Task: estimate the r²SCAN on r²SCAN+rVV10 geometries result for one Xe atom in amorphous SiO2 with one OH group to six Si (modelled as Si36O75H6) (at one cell's bottleneck, centred 1.1 Å from the nearest atom of the undisturbed glass, closest contact Xe to H 2.69 Å) (remark: not checked against measurements; the glass is a bond-switching model).
Answer: permeation energy barrier ΔE_perm (top of the easiest pathway through the glass, with the free gas as zero) 1.76 eV and diffusion activation energy E_D (maximum along the most favourable pathway through the glass, measured from the most stable site) 1.48 eV

Q: What does rev-vdW-DF2 on r²SCAN+rVV10 geometries give for one He atom in organosilicate glass (SiCOH) with one methyl group to each Si (modelled as Si22C22O33H66) (at one cell's bottleneck, centred 1.49 Å from the nearest atom of the undisturbed glass, closest contact He to H 2.26 Å) (remark: not checked against measurements; the glass is a bond-switching model)?
A: The permeation energy barrier ΔE_perm (top of the easiest pathway through the glass, with the free gas as zero) is 0.22 eV and the diffusion activation energy E_D (maximum along the most favourable pathway through the glass, measured from the most stable site) is 0.27 eV.

Q: What does PBE0-D3(BJ) on r²SCAN+rVV10 geometries give for one HCl molecule in methyl-terminated OSG (SiCOH) with Me/Si ≈ 0.33 (Si30C10O55H30 cell) (bottleneck geometry for a single cell: centre to nearest atom of the empty glass 1.31 Å, shortest guest–glass separation H···H 2.37 Å) (remark: not checked against measurements; the glass is a bond-switching model; what the saddle joins is unconfirmed; a lower path may be missing; the top is approximate, as no saddle converged)?
A: The permeation energy barrier ΔE_perm (top of the easiest pathway through the glass, with the free gas as zero) is 0.57 eV and the diffusion activation energy E_D (maximum along the most favourable pathway through the glass, measured from the most stable site) is 1.03 eV.

Q: What does r²SCAN+rVV10 give for one Ar atom in a-SiOCN containing 11 at.% H (Si40O40N18C10H14 cell) (at the diffusion bottleneck of one supercell, ring containing 9 Si, 6 N and 3 O, centred 1.59 Å from the nearest atom of the undistorted network, closest approach Ar···H 2.31 Å) (remark: not checked against measurements; the glass is a bond-switching model)?
A: The permeation energy barrier ΔE_perm (top of the easiest pathway through the glass, with the free gas as zero) is 1.04 eV, the diffusion activation energy E_D (maximum along the most favourable pathway through the glass, measured from the most stable site) is 1.33 eV and the zero-point contribution to the permeation barrier is 0.02 eV.

Q: What does r²SCAN on r²SCAN+rVV10 geometries give for one Ar atom in amorphous GeS2 network (remark: not checked against measurements; a learned potential made the glass; in some cells the top is approximate, as no saddle converged, or what the saddle joins is unconfirmed, or the barrier is only a lower bound for its path)?
A: The median percolation barrier for permeation through 5 glass cells, each measured from the free gas is 0.78 eV and the median E_a for diffusion (highest transition state on the easiest route through the glass vs. the most stable site, n = 5 cells) is 0.82 eV.

Q: What does r²SCAN on r²SCAN+rVV10 geometries give for one triplet O2 molecule in P2O5-SiO2 glass with an atomic ratio Si:P of 8:1 (model composition Si32P4O74) (bottleneck of one simulation box, ring composition Si9P1O10, nearest atom of the unperturbed glass 2.18 Å from the center, minimum guest–host separation r(O···O) = 2.55 Å) (remark: not checked against measurements; the glass is a bond-switching model; the search can miss sites where the gas takes an electron or reacts)?
A: The permeation energy barrier ΔE_perm (top of the easiest pathway through the glass, with the free gas as zero) is 0.79 eV and the diffusion activation energy E_D (maximum along the most favourable pathway through the glass, measured from the most stable site) is 0.86 eV.

Task: estimate the rev-vdW-DF2 on r²SCAN+rVV10 geometries result for one Kr atom in porous OSG low-k dielectric (SiCOH) with Si:CH3 = 3:2 (represented by Si27C18O45H54) (single-cell bottleneck, center-to-nearest-atom distance 2.69 Å in the pristine glass, closest approach 2.78 Å between Kr and H) (remark: not checked against measurements; the glass is a bond-switching model).
Answer: permeation energy barrier ΔE_perm (top of the easiest pathway through the glass, with the free gas as zero) -0.10 eV and diffusion activation energy E_D (maximum along the most favourable pathway through the glass, measured from the most stable site) 0.15 eV

Q: What does PBE0-D3(BJ) on r²SCAN+rVV10 geometries give for one NO molecule in amorphous SiN:H containing 20 at.% hydrogen (modeled as Si44N62H26) (single-cell bottleneck, center-to-nearest-atom distance 1.28 Å in the pristine glass, closest approach 2.04 Å between O and H) (remark: not checked against measurements; the glass is a bond-switching model; the search can miss sites where the gas takes an electron or reacts; for the intact gas, which may also react with the glass; the gas reacts beyond the saddle)?
A: The permeation energy barrier ΔE_perm (top of the easiest pathway through the glass, with the free gas as zero) is 2.72 eV and the diffusion activation energy E_D (maximum along the most favourable pathway through the glass, measured from the most stable site) is 3.11 eV.